Simulation summary

* AlTe/α-In₂Se₃ heterostructure (GaSe-type monolayer on polar monolayer), 1×1 on 1×1 cells, the polar layer strained to fit, the polar layer's dipole away from GaSe-type AlTe, which lies on its sixfold side: rev-vdW-DF2 with spin-orbit coupling (remark: not checked against measurements) valence band edge of GaSe-type AlTe relative to the vacuum below the polar layer -4.664 eV, conduction band offset (GaSe-type AlTe's edge minus the polar layer's) 1.478 eV, conduction band edge of GaSe-type AlTe relative to the vacuum below the polar layer -2.978 eV